The point defect Zr_Cu in chalcopyrite CuInS2 (1 in 8) was studied in r²SCAN (remark: doubtful: the moment doesn't fit the electron count, so bands are partly filled on this k-mesh), where its total spin magnetic moment of the cell equals 2.021 μ_B and its largest local magnetic moment (spin contribution) equals 0.875 μ_B.
The point defect Bi_Sn in CaO3Sn (R-3) (1 in 8) was studied in GGA-PBEsol, where its total spin magnetic moment of the cell equals 1 μ_B and its largest local magnetic moment (spin contribution) equals 0.154 μ_B.
Within r²SCAN, the point defect Si_P in GeMg3P4Rb2 (C222) (1 in 16) is found to have a total spin magnetic moment of the cell of 1 μ_B and a largest local magnetic moment (spin contribution) of 0.290 μ_B.
The point defect Li_C in C2N4Si (Pn-3m) (1 in 16) was studied in r²SCAN, where its total spin magnetic moment of the cell equals 3 μ_B and its largest local magnetic moment (spin contribution) equals 0.946 μ_B.